orthorhombic Ba₄AgI₅ (space group Immm, No. 71) by r²SCAN+rVV10 => field gradient's asymmetry (Ag) 0.71
orthorhombic Y₄C₂Sb (space group Cmcm, No. 63) by r2SCAN => field gradient's asymmetry (C) 0.57, field gradient Vzz (Sb) -9.93 ×10²¹ V/m², field gradient's asymmetry (Sb) 0.04, quadrupole coupling size (Sb) 130 MHz, highest NQR line (Sb) 39.1 MHz
monoclinic Pd₂Pt₃B₂ (space group C2/m, No. 12) by r2SCAN => field gradient's asymmetry (B) 0.25
Mg2Ir5GeB2 (space group P4/mbm) by r2SCAN => field gradient's asymmetry (B) 0.46, highest NQR line (B) 0.118 MHz
Ti3NiPt2Ga2Al (space group Amm2) by r2SCAN => field gradient's asymmetry (Ni) 0.18, field gradient Vzz (Pt) 23.7 ×10²¹ V/m², field gradient's asymmetry (Pt) 0.23
monoclinic AgHg(CO₃)₂ (space group C2/c, No. 15) by r2SCAN => field gradient's asymmetry (Ag) 0.16, field gradient Vzz (Hg) 18.9 ×10²¹ V/m², field gradient's asymmetry (Hg) 0.82, quadrupole coupling size (Hg) 177 MHz, highest NQR line (Hg) 97.8 MHz
monoclinic Ca₂RuIrO₆ (space group C2/m, No. 12) by r2SCAN => field gradient's asymmetry (Ru) 0.21
orthorhombic CoIr₂ (space group Immm, No. 71) by r2SCAN => field gradient's asymmetry (Co) 0.28, field gradient Vzz (Ir) -4.07 ×10²¹ V/m², field gradient's asymmetry (Ir) 0.80
orthorhombic AcZrAsO₂ (space group Cmcm, No. 63) by r2SCAN => field gradient's asymmetry (As) 0.02
orthorhombic PdPt₂B (space group Imma, No. 74) by r2SCAN => field gradient's asymmetry (B) 0.36
GdAuSn (space group P63mc) by r2SCAN => field gradient's asymmetry (Gd) 0.05, field gradient Vzz (Au) 4.43 ×10²¹ V/m², field gradient's asymmetry (Au) 0.00
tetragonal VRh₄Pt₄ (space group I4/mmm, No. 139) by r2SCAN => field gradient's asymmetry (Rh) 0.30
tetragonal La₂PdPt₄Sb₃ (space group P4̄m2, No. 115) by r2SCAN => field gradient's asymmetry (La) 0.35
Ta2Nb10RuAu3 (space group Pmmm) by r2SCAN => field gradient's asymmetry (Ru) 0.02
Y2Cu2Si (space group C2/c) by r2SCAN => field gradient's asymmetry (Si) 0.48
rhombohedral GaSnBiTe (space group R3m, No. 160) by r²SCAN+rVV10 => field gradient's asymmetry (Ga) 0.00, field gradient's asymmetry (Sn) 0.00, field gradient's asymmetry (Bi) 0.00, field gradient's asymmetry (Te) 0.00